MEAM (force field) predicts that osbornite (titanium nitride) (+0.5% (001) biaxial strain) has an energy relative to the unstrained cell of 1.026 meV/atom and a mean in-plane stress, positive in tension of 3.412 GPa.